Calculated properties

[vdW-DF-cx] Ba2AuZn3 (Fmmm), Cu_Au, 1/4 substitution (remark: doubtful: it relaxed to a cell whose proportions differ from the given one's by over 8%): energy of substitution = 1.4 eV
[PET-OMat-S+D3(BJ) (machine-learned potential)] TiP2O6F2 (P-3), Ge substituting for P, 1 in 6 (remark: doubtful: it relaxed to a cell whose proportions differ from the given one's by over 8%): energy of substitution = 3.9 eV